Computed values

crystal  symmetry  lab value  method  calculated band gap [eV]
zirconium(IV) selenide  P-3m1, no. 164  band gap 1.1 eV (1T)  vdW-DF2  0.62